DFT results

1. CaPd2In7 in I4/mmm, neutral Ca-on-Pd antisite, 30-atom cell, from the pure elements: r2SCAN defect formation enthalpy ΔHf 2.3 eV
2. trigonal Ge11Si in P31m, trigonal, neutral Li_i defect, 72-atom simulation cell, Ge-rich chemical potentials: MACE-MPA-0 (machine-learned potential) defect formation enthalpy ΔHf -0.1 eV
3. Zr2WMoC4 in P2/m, neutral Zr vacancy (site 1 of 2), 32-atom cell, from the pure elements: PET-MAD-S 1.6 (machine-learned potential) defect formation enthalpy ΔHf 4.8 eV
4. rhombohedral Rb2KAg3Sb2 in R-3m, rhombohedral, neutral K_Ag defect, 32 atoms per supercell, pure elements as reference: PET-OMat-S (machine-learned potential) defect formation enthalpy ΔHf 0.4 eV